Computed values

Compound	System	Functional	Remark	Result
hydroxylated m-HfO2(-111) slab with 2.3 singly coordinated and 2.3 bridge-bonded OH groups per nm² of surface	Cl atom (bonded to Hf of the surface) of reacted WCl6 (split into Cl5W (on Hf and O) and Cl (on Hf)), coverage 0.76 per nm²	r2SCAN ΔSCF on r2SCAN+rVV10 geometries	not checked against measurements; other products may be lower	Cl 2p3/2 core-electron binding energy shift (ΔCEBE) relative to Cl bound to W in an isolated WCl6 molecule -2.95 eV; initial-state contribution to the Cl 2p3/2 core-level shift relative to Cl bonded to W in gas-phase WCl6 -2.41 eV; core-hole screening part of the Cl 2p3/2 CLS relative to Cl bonded to W in an isolated WCl6 molecule -0.54 eV
clean (100)-oriented TiN surface	Cl atom (in CH3Cl2Si; bonded to Si, and to Ti of the surface; one of 2 alike) of reacted SiMeCl3 (split into CH3Cl2Si (on Ti) and Cl (on Ti)), coverage 0.86 per nm²	PBEsol ΔSCF on r2SCAN+rVV10 geometries	not checked against measurements; other products may be lower	core-level Cl 2p3/2 binding-energy shift (relative to Cl bonded to Si in gaseous SiMeCl3, after adding the adsorbate-free surface's work function) -3.66 eV